DFT results

According to LDA on r²SCAN+rVV10 geometries, a free-standing (010) film of 6 cation layers cut from polar orthorhombic (Pca21) HfO2 (polar axis c, 2×1 cell, bare, doped with 2 N for O and 1 O vacancy per 53 Å² cell, dopants in the middle layers) (remark: not checked against measurements; the doped film is only metastable; includes a rearrangement of a face) has an energy of solution of nitrogen from NH3, releasing H2O of 2.750 eV per N.